When the reaction C-H* + ZnEt2 → C-ZnEt* + C2H6 (ligand exchange on a hydrogen-ended surface) on diamond(111), with one H on each top C atom (0.88 nm² cell) is calculated with transition-state theory on ωB97M-V//r2SCAN+rVV10 (remark: not checked against measurements), the log10 of the rate of crossing the barrier in s⁻¹ (from the gas at 1 Torr, per free site, 100 °C) is -30.8, the log10 of the rate of crossing the barrier in s⁻¹ (from the gas at 1 Torr, per free site, 200 °C) is -24.2, the log10 of the rate of crossing the barrier in s⁻¹ (from the gas at 1 Torr, per free site, 300 °C) is -19.8, the log10 of the rate of crossing the barrier in s⁻¹ (from the gas at 1 Torr, per free site, 400 °C) is -16.7, the log10 of the rate constant of crossing the barrier in s⁻¹ (from the adsorbed state, 100 °C) is -25.8 and the log10 of the rate constant of crossing the barrier in s⁻¹ (from the adsorbed state, 200 °C) is -17.7.

When the reaction Si2H6(g) + H* → Si2H5* + H2(g) (exchange with a surface group; the molecule's Si atom gives one of its own H atoms to the leaving group, and takes the surface's) at a surface Ge atom on Ge(001)-(2×1)-H surface (2.56 nm² supercell) is calculated with transition-state theory on ωB97M-V//r2SCAN+rVV10 with a CCSD(T) cluster correction (remark: not checked against measurements), the log10 of the rate of crossing the barrier in s⁻¹ (from the gas at 1 Torr, per free site, 300 °C) is -13.5, the log10 of the rate of crossing the barrier in s⁻¹ (from the gas at 1 Torr, per free site, 400 °C) is -10.9, the log10 of the rate of crossing the barrier in s⁻¹ (from the gas at 1 Torr, per free site, 500 °C) is -9.0, the log10 of the rate constant of crossing the barrier in s⁻¹ (from the adsorbed state, 300 °C) is -6.8, the log10 of the rate constant of crossing the barrier in s⁻¹ (from the adsorbed state, 400 °C) is -3.7 and the log10 of the rate constant of crossing the barrier in s⁻¹ (from the adsorbed state, 500 °C) is -1.4.

We ran transition-state theory on r2SCAN+rVV10 on the etch step NF3(g) → 2 F (each on 1 Sn) + NF (on 1 O) (NF3 breaking its N-F bond) on rutile-structured SnO₂ (110) surface without adsorbates (cell area 1.29 nm²) (remark: not checked against measurements; sensitive to the slab's thickness) and found that its log10 of the rate of crossing the barrier in s⁻¹ (from the gas at 1 Torr, per free site, 600 °C) is 4.0, its log10 of the rate constant of crossing the barrier in s⁻¹ (from the adsorbed state, 25 °C) is 10.8, its log10 of the rate constant of crossing the barrier in s⁻¹ (from the adsorbed state, 250 °C) is 11.4 and its log10 of the rate constant of crossing the barrier in s⁻¹ (from the adsorbed state, 600 °C) is 11.7.

When the reaction NH3(g) + CH3* → NH2* + CH4(g) (exchange with a surface group; the molecule's H atom bonds to the surface group's C atom, and the rest of the molecule stays on the surface) at a surface Ga atom on otherwise clean GaN(101̄0) with one Al atom in the nearest like top site that isn't bonded to the site (neighbouring N atom carrying H, lateral cell area 1.32 nm²) is calculated with transition-state theory on RPBE//r2SCAN+rVV10 (remark: not checked against measurements), the log10 of the rate of crossing the barrier in s⁻¹ (from the gas at 1 Torr, per free site, 700 °C) is 1.2, the log10 of the rate of crossing the barrier in s⁻¹ (from the gas at 1 Torr, per free site, 900 °C) is 1.4, the log10 of the rate of crossing the barrier in s⁻¹ (from the gas at 1 Torr, per free site, 1100 °C) is 1.6, the log10 of the rate constant of crossing the barrier in s⁻¹ (from the adsorbed state, 700 °C) is 6.1, the log10 of the rate constant of crossing the barrier in s⁻¹ (from the adsorbed state, 900 °C) is 7.4 and the log10 of the rate constant of crossing the barrier in s⁻¹ (from the adsorbed state, 1100 °C) is 8.3.

We ran transition-state theory on rev-vdW-DF2//r2SCAN+rVV10 on the etch step SOCl2(g) → 2 Cl (each on 1 In) + SO (on 1 In and 1 P) (SOCl2 breaking its S-Cl bond) on InP (110) surface, no adsorbates (1.47 nm² supercell) (remark: not checked against measurements; a lower path may exist) and found that its log10 of the rate of crossing the barrier in s⁻¹ (from the gas at 1 Torr, per free site, 600 °C) is 4.2.

When the etch step Cl2(g) → Cl (on 1 Al) + Cl (on 1 O), with the surface's O-Al formed (Cl2 breaking its Cl-Cl bond) on bare alpha-Al₂O₃(0001) (1.37 nm² supercell) is calculated with transition-state theory on rev-vdW-DF2//r2SCAN+rVV10 (remark: not checked against measurements), the log10 of the rate of crossing the barrier in s⁻¹ (from the gas at 1 Torr, per free site, 250 °C) is 4.0, the log10 of the rate of crossing the barrier in s⁻¹ (from the gas at 1 Torr, per free site, 600 °C) is 3.4, the log10 of the rate constant of crossing the barrier in s⁻¹ (from the adsorbed state, 25 °C) is 5.6, the log10 of the rate constant of crossing the barrier in s⁻¹ (from the adsorbed state, 250 °C) is 8.5 and the log10 of the rate constant of crossing the barrier in s⁻¹ (from the adsorbed state, 600 °C) is 10.1.

We ran transition-state theory on RPBE//r2SCAN+rVV10 on the reaction Si2H6(g) + H* → Si2H5* + H2(g) (exchange with a surface group; the molecule's Si atom gives one of its own H atoms to the leaving group, and takes the surface's) at a surface Sn atom next to Ge on Ge(001)-(2×1)-H surface (2.56 nm² supercell) (remark: not checked against measurements) and found that its log10 of the rate of crossing the barrier in s⁻¹ (from the gas at 1 Torr, per free site, 300 °C) is -16.6, its log10 of the rate of crossing the barrier in s⁻¹ (from the gas at 1 Torr, per free site, 400 °C) is -13.5 and its log10 of the rate of crossing the barrier in s⁻¹ (from the gas at 1 Torr, per free site, 500 °C) is -11.3.

When the etch step Cl2(g) → Cl (on the site's neighbour Si) + Cl (on the site's own Si), with the surface's Si-Si parted (the first reaction of Cl2 near the Si-Si back bond of (*Si)(*SiH)2SiH) on Si(110), with one H on each top Si atom (1.25 nm² cell) is calculated with transition-state theory on rev-vdW-DF2//r2SCAN+rVV10 (remark: r2SCAN+rVV10 missed its lab check on barriers; another bond may react more easily), the log10 of the rate of crossing the barrier in s⁻¹ (from the gas at 1 Torr, per free site, 25 °C) is -2.0, the log10 of the rate of crossing the barrier in s⁻¹ (from the gas at 1 Torr, per free site, 250 °C) is 0.1, the log10 of the rate of crossing the barrier in s⁻¹ (from the gas at 1 Torr, per free site, 600 °C) is 1.4, the log10 of the rate constant of crossing the barrier in s⁻¹ (from the adsorbed state, 25 °C) is 4.1, the log10 of the rate constant of crossing the barrier in s⁻¹ (from the adsorbed state, 250 °C) is 7.6 and the log10 of the rate constant of crossing the barrier in s⁻¹ (from the adsorbed state, 600 °C) is 9.5.